DFT results

Compound & Symmetry & Theory & Transverse acoustic velocity v$_T$ in polycrystalline form [km/s] & θ$_D$ from elastic constants [K] \\
\hline
Br$_2$CdCl$_4$RbSb & C2 & PET-OMat-S (machine-learned potential) & 1.187 & 120.0 \\